Calculated properties

[r2SCAN meta-GGA] CsCe2NiS5 in Immm, #71: dNN(Ni–S) = 2.27 Å, dNN(Ce–S) = 2.72 Å, dNN(Cs–S) = 3.58 Å
[r2SCAN meta-GGA] ScRuCu4 in F-43m, #216: mean net atomic charge of Sc from Bader analysis = 1.62 e, mean net atomic charge of Ru from Bader analysis = -0.66 e, mean net atomic charge of Cu from Bader analysis = -0.24 e
[r2SCAN meta-GGA] La3CuAg in Cmcm, #63: dNN(La–Cu) = 3.18 Å, dNN(La–Ag) = 3.20 Å
[r2SCAN meta-GGA] CoRh3 in P6_3/mmc, #194: Im ε_inter at ħω = 0.5 eV = 131, Im ε_inter at ħω = 0.75 eV = 98, Im ε_inter at ħω = 1 eV = 68, Im ε_inter at ħω = 1.25 eV = 61, Im ε_inter at ħω = 1.5 eV = 55, Im ε_inter at ħω = 2 eV = 35
[r2SCAN meta-GGA] Ta3W2Mo in P4/mmm, #123: ρλ along the worst axis = 9.69 ×10⁻¹⁶ Ω m²
[r²SCAN+rVV10] AgIn2SbTe2 in Cmc2_1, #36: calculated smallest valence-to-conduction band separation at the same k-point = 0.36 eV, calculated band gap including spin-orbit coupling = 0.16 eV
[r2SCAN meta-GGA] Sc2Pd4Sn3 in P-3m1, #164: V/N = 18.4 A^3/atom
[r2SCAN meta-GGA] RaGeTeO6 in P-6c2: energy separation between the two highest valence bands = 0.10 eV
[r²SCAN shifted to the HSE06 gap] La4Ir6O19 in I23: n∞ = 3.61, optical permittivity ε_opt = 13.0, real part of the complex refractive index at 589 nm = 1.81, photon energy at which the direct absorption coefficient reaches 1 μm⁻¹ = 0.74 eV, calculated absorption onset relative to the band gap = 0.00 eV, photon energy at which the direct absorption coefficient reaches 10 μm⁻¹ = 0.78 eV
[r²SCAN shifted to the HSE06 gap] Cs3OsF7 in P4/mbm, #127: calculated absorption onset relative to the band gap = 3.99 eV, photon energy at which the direct absorption coefficient reaches 10 μm⁻¹ = 7.02 eV, coefficient of direct absorption for 589 nm light = 0.00 per μm, photovoltaic efficiency limit of a 0.5 μm film from direct optical transitions = 0.3 %
[r²SCAN+rVV10] C24H30Cl2N2O6 in P-1, #2: mean net atomic charge of C from Bader analysis = 0.27 e, mean net atomic charge of H from Bader analysis = 0.14 e, mean net atomic charge of O from Bader analysis = -1.25 e, mean net atomic charge of N from Bader analysis = -1.32 e, mean net atomic charge of Cl from Bader analysis = -0.25 e
[r2SCAN meta-GGA] ThAl3 in P6_3/mmc, #194: ρλ along the worst axis = 15.7 ×10⁻¹⁶ Ω m²
[HSE06 hybrid DFT] Co3(N2H4)2(N3)6 in P2_1/c, #14: calculated band gap = 3.36 eV
[r²SCAN+rVV10] La8Bi3Te4Se in R-3m, #166: formation energy per atom = -1.70 eV atom⁻¹
[r²SCAN+rVV10 shifted to the HSE06 gap] Ba5P3H in P6_3/mcm, #193: n∞ = 2.88, optical permittivity ε_opt = 8.27, real part of the complex refractive index at 589 nm = 3.54, Δn(λ → ∞) = 0.071, birefringence Δn at 589 nm = 0.606, photon energy at which the direct absorption coefficient reaches 1 μm⁻¹ = 1.50 eV
[r²SCAN + SOC] Li4SrBi2 in R-3m, #166: r2SCAN Eg w/ SOC = 0.34 eV